Calculated properties

When a bilayer of WSSe (S-W-Se from the bottom) on WSSe (Se-W-S from the bottom) sliding from AbA BcB to AbA CaC stacking (at -4% biaxial strain, sites lettered from the bottom, anions in capitals) is calculated with rev-vdW-DF2 (remark: not checked against measurements; sensitive to the choice of valence shells), the energy per unit area required to separate the layers is 23.08 meV Å⁻², the sliding energy barrier is 14.36 meV per unit cell, the sliding barrier per area ΔE/A is 1.721 meV Å⁻² and the peak interlayer shear stress τ$_{max}$ is 486 MPa. When randomly distributed Pt_Ni substitutional defects in NiSi$_2$ [Fm$\bar{3}$m, cubic] (c = 2.9/100 per lattice site, or 9% relative to Ni sites only) is calculated with r²SCAN on PBEsol geometries, the electronic density of states at the Fermi energy, N(E$_F$) is 0.25 states/(eV atom). When an In atom (bonded to 5 O; 3.63 Å from the defect) at an O vacancy (charge +2; the missing O was bonded to 4 In; nearest metals In at 2.2 Å, In at 2.3 Å, In at 2.4 Å, In at 2.8 Å and Zn at 3.2 Å) in amorphous In-Zn oxide (In:Zn = 1:1) is calculated with r2SCAN (remark: not checked against measurements; a learned potential made the glass; without the cell's charged background, about 0.2 eV higher per unit of positive charge; with the core hole its sign may differ), the ΔE$_B$(In 1s, initial state) with respect to the pristine-film In average is -0.09 eV and the initial-state indium 1s core-electron binding energy minus that of the same atom without the defect is 0.13 eV. We ran HSE06 on a Va$_{\mathrm{Hf}}$-W$_{\mathrm{Hf}}$ pair in ordered Hf$_{0.5}$Zr$_{0.5}$O$_2$ [Pc, monoclinic] (polar orthorhombic phase, Hf and Zr in alternate (001) planes, charge -3, spin 1/2, about C1 symmetry, nucleus: Zr with 7 O at 2.04 to 2.27 Å, 3.49 Å from the atom with the most spin) (remark: hardly checked against measurements for such a metal; the isotropic part lacks core polarization) and found that its anisotropic component (A∥ − A$_{iso}$)/2 of the ⁹¹Zr hyperfine tensor is 0.30 MHz. We ran LAK on r²SCAN geometries on a Ga atom (bonded to 4 O at 1.85 to 1.87 Å) in amorphous In-Ga-Zn-O (In:Ga:Zn = 1:3:2) (quenched sample no. 8, free of defects) (remark: such values missed their lab check; a learned potential made the glass) and found that its ⁷¹Ga quadrupolar coupling constant C_Q is -10.9 MHz. When an In atom (bonded to 5 O; to 6 O without the defect; 2.15 Å from the defect) at an O vacancy (charge 0; the missing O was bonded to 3 In and 1 Zn; nearest metals In at 2.0 Å, In at 2.2 Å, In at 2.5 Å, Zn at 3.3 Å and In at 3.5 Å) in amorphous oxide of In and Zn in the atomic ratio 5:1 is calculated with r2SCAN (remark: such values missed their lab check, which had only other elements; a learned potential made the glass; it may ionize in a larger cell), the C_Q (e²qQ/h) of ¹¹⁵In is -220 MHz and the EFG asymmetry parameter η is 0.74. When the gas-phase dissociation SnCl3(O2CH) → SnCl2(O2CH) + Cl is calculated with CCSD(T)//ωB97X-D3(BJ) (remark: not checked against measurements), the D_0 is 3.55 eV. We ran HSE06 on a Va$_{\mathrm{C}}$-F$_{\mathrm{C}}$ pair in 4H-SiC (h and k C sites, moment 0 μB for q = +1 and 1 μB for q = 0, metastable structure for q = 0) (remark: it has rearranged away from the named sites) and found that its ΔQ (+1/0) is 1.32 amu^½ Å and its maximum atomic displacement between charge states +1 and 0 is 0.13 Å. When gaseous InMe(NMe3) (name: methyl(trimethylamine)indium) is calculated with G0W0@ωB97X-D3(BJ)//ωB97X-D3(BJ) (remark: not checked against measurements), the electron binding energy of occupied level 8, numbered downward from the highest with degenerate levels taken together is 16.5 eV, the electron binding energy of occupied level 9, numbered downward from the highest with degenerate levels taken together is 16.8 eV, the electron binding energy of occupied level 10, numbered downward from the highest with degenerate levels taken together is 20.3 eV, the electron binding energy of occupied level 11, numbered downward from the highest with degenerate levels taken together is 20.6 eV, the electron binding energy of occupied level 12, numbered downward from the highest with degenerate levels taken together is 22.9 eV and the electron binding energy of occupied level 13, numbered downward from the highest with degenerate levels taken together is 23.5 eV. We ran a mean-field microkinetic model on rev-vdW-DF2 (worse than guessing on published processes) on thermal ALD of CoSi on Co/Si-terminated CoSi(100) from CoCp2, then SiH2Cl2 (doses: 10 Pa for 2 s then 100 Pa for 10 s, with 5 s purges) (remark: this model missed its lab check; growth from the precursor alone may be false; the model has no sink for the precursor's carbon, so any that stays limits growth; some by-products' volatility is assumed; no growth of CoSi, with solid C favoured; that may be false, as this functional puts deposition too far uphill) and found that its net Co loading per cycle at T = 100 °C is 0.00 atoms/nm², its net Si loading per cycle at T = 100 °C is 0.00 atoms/nm², its net Co loading per cycle at T = 200 °C is 0.00 atoms/nm², its net Si loading per cycle at T = 200 °C is 0.00 atoms/nm², its net Co loading per cycle at T = 300 °C is 0.035 atoms/nm² and its net Si loading per cycle at T = 300 °C is 0.070 atoms/nm². We ran HSE06 on the Mg$_{\mathrm{i}}$ defect in diamond (C) (q = -2) (remark: from a small supercell, whose images affect the defect strongly) and found that its on-site force constant of Mg along the softest direction is 24.3 eV/Å², its intermediate principal on-site spring constant k$_{mid}$ of magnesium is 31.7 eV/Å² and its maximum principal value of the onsite force-constant tensor Φ$_{ii}$ of the magnesium atom is 45.2 eV/Å². We ran PBEsol on decohesion at a (0001) layer of chromium atoms substituting for cobalt in Co [P6$_3$/mmc, hexagonal] (4.78 Cr atoms/nm² (1 per 4 primitive surface cells), charge-neutral supercell, cleaved between atomic layers 1.98 Å apart, Cr on the relaxed cleavage surface) and found that its vacuum work function (of the face with Cr) is 5.07 eV.